Calculated properties

| Crystal | Space group | Case | Functional | Remark | Result |
|---|---|---|---|---|---|
| amorphous HfO2 with 6.7 OH per 100 Å² of surface | - | diethyl disulfide adsorbed, 1.19 nm² cell, gas at 10 Pa | transition-state theory on optB88-vdW//r2SCAN+rVV10 | not checked against measurements; one patch of a glass that a learned potential made | log10 of the equilibrium fractional coverage by the intact molecule, ignoring reactions (250 °C) -1.0 |
| amorphous InGaZnO4 with a low mass density of 4.75 g cm⁻³ | - | O atom (bonded to 2 Ga and 1 Zn at 1.81 to 2.07 Å), defect-free, quenched sample 4 | r2SCAN with semicore states | such values missed their lab check; a learned potential made the glass | quadrupole coupling C_Q of ¹⁷O 4.17 MHz |
| splitting of chemisorbed CH2CH into adsorbed C2H2 and a hydrogen adatom on Si-terminated MoSi2(112) with the tetragonal structure | - | - | harmonic transition-state theory on rev-vdW-DF2 | this method missed its lab check on barriers; the surface itself rearranges | log10 of the forward rate constant in s⁻¹ (200 °C) -1.7; log10 of the forward rate constant in s⁻¹ (300 °C) 0.6; log10 of the forward rate constant in s⁻¹ (400 °C) 2.3; log10 of the backward rate constant in s⁻¹ (300 °C, per site at unit coverages) 0.4 |
| amorphous SiO2 with 4.1×10¹⁴ OH/cm² | - | reaction O-H* + (O)2WCl3* → (O)3WCl2* + HCl (later ligand exchange; following O-H* + WCl5 → O-WCl4* + HCl and then O-H* + O-WCl4* → (O)2WCl3* + HCl; the grafted W is bonded to two O of the surface), 1.45 nm² cell | rev-vdW-DF2//r2SCAN+rVV10 | r2SCAN+rVV10 missed its lab check on barriers; may be largely strain; one patch of a glass that a learned potential made | activation barrier 1.17 eV; reverse barrier (from the adsorbed products) 0.40 eV |
| Al2PdLi | Fm-3m | r2SCAN structure | r²SCAN | - | product ρλ of resistivity and mean free path (constant mean free path) 10.8 ×10⁻¹⁶ Ω m² |
| Ni(100) + 1.0 S/nm² (adsorbed on the bare surface) | - | 0.96 nm² cell | r2SCAN+rVV10 | from a provisional projection | mean ICOHP of the intact back bonds to Ni before the modification (surface Ni bonded to 1 S of the added atoms) -1.15 eV; mean ICOHP of the intact back bonds to Ni after the modification (surface Ni bonded to 1 S of the added atoms) -1.02 eV |
| an isolated pair of neutral Nb atoms | - | lowest electronic state found, head-on collision, by centre-of-mass energy | scalar-relativistic ωB97M-V | not checked against measurements | distance of closest approach (at 1 eV) 1.653 Å; distance of closest approach (at 3 eV) 1.600 Å; distance of closest approach (at 10 eV) 1.489 Å; distance of closest approach (at 30 eV) 1.333 Å; distance of closest approach (at 100 eV) 1.116 Å; distance of closest approach (at 300 eV) 0.903 Å |
| amorphous Ga-Zn mixed oxide with a molar Ga-to-Zn ratio of 1:5 | - | Zn atom (bonded to 4 O; 3.36 Å from the defect) at interstitial H (charge -1; as a hydroxyl; nearest metals Zn at 2.3 Å, Zn at 2.4 Å, Ga at 2.5 Å, Zn at 2.5 Å and Zn at 2.6 Å) | r²SCAN | not checked against measurements; a learned potential made the glass; it may ionize in a larger cell; metals trap two of the electrons, and in HSE06 such forms are almost never as stable as charge +1; includes a lasting rearrangement of the glass; without the cell's charged background, about 0.2 eV higher per unit of positive charge; with the core hole its sign may differ | initial-state Zn 1s binding-energy shift (relative to its element's mean in the defect-free film) 0.23 eV; initial-state Zn 1s binding-energy shift (relative to the same atom without the defect) -0.04 eV |
| the aqueous cleavage of the Si-Cl bond of SiCl(OH)2-Cl by F⁻ | - | 3 further explicit waters, etchant at 1 mol/L, associative path | B3LYP-D4/C-PCM | this method missed its lab check | Gibbs energy rise at 25 °C (between the two points that set ωB97M-V's barrier) 40.0 kJ/mol |
| Cl lattice diffusion in bcc Mo | - | - | RPBE | the same calculation in r2SCAN missed its lab check | migration barrier of the Cl interstitial or interstitialcy 0.08 eV |
| gaseous SiEtCl | - | name: chloro(ethyl)silicon | r2SCAN-D4//ωB97X-D3(BJ) | this method's mean absolute error is over its lab check's limit | adiabatic electron affinity 1.08 eV |
| clean (111) surface of copper | - | inhibitor layer of N,N-dimethylaniline (bound by PhNMe2 → C8H10N* + ½ H2), 1.48 nm² cell | RPBE//r2SCAN+rVV10 | r2SCAN+rVV10 missed its lab check on layers' densities and losses; the full layer is unfavourable at 200 °C and 100 Pa; this layer may not form | saturation coverage (until sites run out or further molecules gain over 0.5 eV less than the first) 2.7 molecules per nm² |
| Al9Ir2 | P21/c | r2SCAN structure, axes a < b < c | r2SCAN + Boltzmann transport with a constant mean free path | not checked against measurements | transverse orbital magnetoresistance Δρ/ρ (averaged over three axes, with field times mean free path at 100 T nm) 2.6 %; transverse orbital magnetoresistance Δρ/ρ (averaged over three axes, with field times mean free path at 1000 T nm) 57 %; longitudinal orbital magnetoresistance Δρ/ρ (averaged over three axes, with field times mean free path at 100 T nm) 1.3 %; longitudinal orbital magnetoresistance Δρ/ρ (averaged over three axes, with field times mean free path at 1000 T nm) 25 % |
| t-ZrO2 (100) slab in vacuum (P42/nmc, 8 cation layers) | - | indexed on a 3.6 × 3.6 × 5.2 Å cell, with 1 H2O taken up on each face per 37 Å² cell | PBEsol on r2SCAN+rVV10 geometries | not checked against measurements; it may have no barrier to the lower form; only metastable | energy relative to the bulk monoclinic (P21/c) phase and free H2O at 0 K 277.6 meV per cation |
| the reaction Me-amd* + H2O* → HMe-amd* + OH* on Rh(111) | - | HMe-amd: N,N'-dimethylacetamidine, Me-amd: N,N'-dimethylacetamidinate | harmonic transition-state theory on optB88-vdW//rev-vdW-DF2 | the same calculation in rev-vdW-DF2 missed its lab check on barriers | log10 of the forward rate constant in s⁻¹ (200 °C, per site at unit coverages) 8.4; log10 of the forward rate constant in s⁻¹ (300 °C, per site at unit coverages) 8.6; log10 of the forward rate constant in s⁻¹ (400 °C, per site at unit coverages) 8.7; log10 of the backward rate constant in s⁻¹ (300 °C, per site at unit coverages) 12.4 |
| amorphous indium gallium zinc oxide with an atomic ratio of In:Ga:Zn = 1:3:2 | - | O atom (bonded to 3 Ga; to 2 Ga and 1 Zn without the defect; 1.64 Å from the defect) at an O vacancy (charge +2; the missing O was bonded to 3 Ga; nearest metals Ga at 1.7 Å, Ga at 1.9 Å, Zn at 3.1 Å, Zn at 3.3 Å and Ga at 3.4 Å) | LAK on r2SCAN geometries | such values missed their lab check; a learned potential made the glass; includes a lasting rearrangement of the glass | quadrupole coupling C_Q of ¹⁷O 5.74 MHz |
| polar orthorhombic (Pca21) Hf0.5Zr0.5O2 with Si on 6.25% of the cation sites | - | (111) film at 0% biaxial strain, one quasi-random Hf15Zr15Si2O64 cell | r²SCAN | not checked against measurements | lattice constant a 5.298 Å; lattice constant b 5.042 Å; lattice constant c 5.055 Å |
| Cl loss from cyclo[CH(SiCl)CHCHCHCH]* to the surface, giving cyclo[CH(Si)CHCHCHCH]* + Cl*, on Co/Si-terminated CoSi2(110) | - | - | optB88-vdW//rev-vdW-DF2 | the same calculation in rev-vdW-DF2 missed its lab check | activation barrier from the adsorbed reactant 0.58 eV |
| gallium incorporated at one Si lattice site 4.1 Å beneath the NbSi2(10-12) surface (Si-terminated) | - | - | rev-vdW-DF2 | - | height of Ga above the clean surface's top atoms -4.10 Å; displacement of Ga from the lattice site 0.05 Å; distance from Ga to the nearest Si 2.58 Å; distance from Ga to the nearest Nb 2.65 Å; Bader charge of Ga -0.15 e; largest displacement of a host atom 0.09 Å |
| α-aluminum oxide | - | Cu on the Al site, charge 0, spin 1, about C3 symmetry, nucleus: Cu with 6 O at 1.93 to 2.00 Å, part of the defect and with the most spin | r2SCAN on HSE06 geometries | transition-metal guests' couplings missed their lab check; much of the isotropic part may be the PAW potential's error; the orbital term is left out, and may be large | isotropic ⁶³Cu hyperfine coupling a -248 MHz |
| the gas-phase reaction AsCl2(NEtMe) → AsCl2 + NEtMe | - | - | PBE0-D3(BJ) | not checked against measurements | bond dissociation enthalpy at 298 K 239.1 kJ/mol; reaction entropy at 298 K and 1 bar 190 J/(mol K) |
| vapor-phase conversion of MoO2F2 and Al(CH3)2Cl into MoO2ClF and Al(CH3)2F by exchange of ligands | - | - | r2SCAN-D4//ωB97X-D3(BJ) | not checked against measurements | reaction enthalpy at 298 K -21.1 kJ/mol |
| amorphous indium gallium zinc oxide with an atomic ratio of In:Ga:Zn = 5:1:6 | - | O atom (bonded to 1 In, 1 Ga and 2 Zn; 3.41 Å from the defect) at an O vacancy holding one H (charge +1; as H on metal; the missing O was bonded to 2 In and 2 Zn; nearest metals Zn at 2.0 Å, In at 2.2 Å, Zn at 2.2 Å, In at 2.3 Å and Ga at 3.7 Å) | HSE06 on r2SCAN geometries | such values missed their lab check; a learned potential made the glass | quadrupole coupling C_Q of ¹⁷O 0.92 MHz |
| Si(CH3)3-CH3 dissolved in water | - | before any attack on the bond shown by the dash | ωB97M-V/SMD//B3LYP-D4 | - | Si-C Wiberg bond order (bond to the leaving group) 0.85; intrinsic atomic orbital charge on the central Si 1.43 e; intrinsic atomic orbital charge on the leaving C -0.89 e; HOMO energy -10.368 eV; LUMO energy (may be a diffuse state) 1.235 eV |
| interstitial H atom near the interface of a Si3N4 layer on Si(001) | - | 7.2 Å into the Si from interface 1, bonded to 2 Si at charge +1, bonded to 1 Si at charge -1 | HISS | one site in one model; the same calculation in HSE06 missed its lab check | effective correlation energy U (charge 0) -0.21 eV |
| Al-terminated CsCl-type NiAl(100) roughened by a compact island of about half a monolayer of its own atoms | - | 131 Å² surface cell | LAK + Boltzmann transport | the same calculation in r2SCAN missed its lab check on pure metals | diffuseness 1 - p of electron scattering (share of drift momentum lost, 0 if specular) 0.860; added resistivity times thickness per surface of a thick film 9.71 μΩ cm nm |
| Au | Fm-3m | Ti on Au's site at the top of the slip by 1/6[11-2] on (111) | r²SCAN | not checked against measurements | segregation energy (on the site nearest the fault plane, negative if bound) 0.100 eV; segregation energy (on the lowest site near the fault, negative if bound) 0.008 eV; change in the fault energy per 1% of sites (estimated for a dilute random solution) 4.7 mJ/m² |
| gaseous Si(CH3)3(OSiH2OSiH2Cl) | - | - | ωB97X-D3(BJ) | - | dipole moment 1.10 D |
| 4H-SiC(0001) with each outermost Si atom capped by a single OH | - | reaction O-H* + Hf(NMe2)4 → O-Hf(NMe2)3* + HNMe2 (with further changes of bonds; Hf(NMe2)4 = tetrakis(dimethylamido)hafnium), 0.98 nm² cell, gas at 10 Pa | transition-state theory on optB88-vdW//r2SCAN+rVV10 | r2SCAN+rVV10 missed its lab check on sticking probabilities; includes a surface proton's move; no saddle was found; on the hexagonally stacked one of this polytype's two terraces; other bonds change too | log10 of the net rate per site in s⁻¹, ignoring competing reactions (150 °C) 4.1; log10 of the net rate per site in s⁻¹, ignoring competing reactions (250 °C) 4.0; log10 of the net rate per site in s⁻¹, ignoring competing reactions (350 °C) 3.0; log10 of the net rate per site in s⁻¹, ignoring competing reactions (450 °C) 1.7 |
| one Hf atom on free-standing monolayer h-BN with a single B vacancy | - | where it lands, in a periodic sheet of 71 atoms | r2SCAN+rVV10 | - | highest filled level relative to the vacuum (on the atom's side) -3.48 eV; lowest empty level relative to the vacuum (on the atom's side) -1.85 eV |
| gaseous MoCp2H2 | - | name: bis(cyclopentadienyl)dihydridomolybdenum | binary-encounter-Bethe (BEB) theory on Hartree-Fock orbitals with an ωB97M-V threshold | not checked against measurements; Hartree-Fock's electronic state may differ from DFT's | total electron-impact ionization cross section at 8 eV 0.514 Å²; total electron-impact ionization cross section at 10 eV 1.28 Å²; total electron-impact ionization cross section at 12 eV 3.28 Å²; total electron-impact ionization cross section at 15 eV 6.34 Å²; total electron-impact ionization cross section at 20 eV 12.1 Å²; total electron-impact ionization cross section at 30 eV 20.5 Å² |
| interstitial H at the Σ11 (113)[1-10] symmetric tilt grain boundary in L12 Al3Sc | - | one solute atom per 1.11 nm² | RPBE | not checked against measurements | Rice-Wang change in the work of separation per solute atom (negative if embrittling) (solute left where the cleavage finds it) -0.30 eV |